InGa3Al2As2Sb4 in P1 by DFT (r2SCAN) => E_f -0.3 eV atom⁻¹
Ag5Al3 in P-4m2, Si substituting for Al (next to 8 Ag and 4 Al), 1 in 12 by DFT (r2SCAN) => length of lattice vector a 3.989 Å, unit-cell edge length c 8.234 Å, mean distance between the dopant and its 12 nearest neighbours 2.842 Å, volume change per atom 0.089 %
Zr4Cu2Au2AlGa3 in Cmm2 by rMS-RPBEl (remark: doubtful: it includes the strain energy of another functional's geometry) => E_f -0.5 eV atom⁻¹
KRhSe2 (10-10) surface in P-3m1, 13.2-Å-thick slab by HISS+SOC => VBM depth below vacuum 4.6 eV
Sc3RhPt3 in R-3 by DFT (PBEsol) => mean density of states in a window of roughly ±0.4 eV centred on EF 0.499 states/eV per atom, G_VRH 27.73 GPa, isotropic Young's modulus in the Voigt–Reuss–Hill (VRH) scheme 78.36 GPa, C11 193.9 GPa, C12 136.0 GPa, C13 107.7 GPa
Fr2Pd3Te4 in Fmmm, Ba substituting for Fr, 1 in 8 by r2SCAN+D3(BJ) => calculated maximum gap around the Fermi energy 0.611 eV, calculated electronic gap between occupied and empty levels 0.000 eV
Nb4Ir5Zn in P4/mmm by DFT (r2SCAN) => atomic volume 15 Å³ per atom
SnPbGe5Se5Te2 in Imm2 by DFT (PBEsol) (remark: doubtful: the cell and its end members may not have kept one structure) => excess enthalpy over a mechanical mixture of Imm2 Sn2Ge5Se5Te2 and Imm2 Pb2Ge5Se5Te2 1.107 meV atom⁻¹
CaFeC, (100) slab, thickness ≈ 12 Å, indices referred to the ordered cell by DFT (LDA) => work function φ 3.6 eV
Zr5In (010) surface in Cmmm, 13.6-Å-thick slab by DFT (PBEsol) => mean density of states in a window of roughly ±0.2 eV centred on EF 1.402 states/eV per atom
Sc8C2N3 in C2/m, (110) surface, 5.5 Å film by DFT (r2SCAN) => E_surf 1.7 J m-2
NiAl2 in C2/m, (100) surface, 19.3 Å film by DFT (LDA) => work function φ 4.5 eV